First-principles data

r2SCAN meta-GGA gives substitutional C on the N site near the interface of Al2O3 on GaN(0001) (Ga-face GaN(0001)/Al2O3, interface no. 1, 1.5 Å on the GaN side) (remark: one site in one model; a metastable level in HSE06; includes a wider rearrangement of the stack; its depth differs with its charge; the same calculation in HSE06 missed its lab check) a +3/+2 trap level above the GaN valence band edge of 0.35 eV. RPBE//r²SCAN+rVV10 predicts that a neutral S atom on C's site in H-covered (111) surface of diamond (0.88 nm² slab cell) (remark: r2SCAN+rVV10 missed its lab check; a carrier lies partly on the slab's underside; includes a rearrangement of the surface; its electronic state is in doubt) has a segregation energy from layer 8 to layer 2, negative if favorable of -4.55 eV.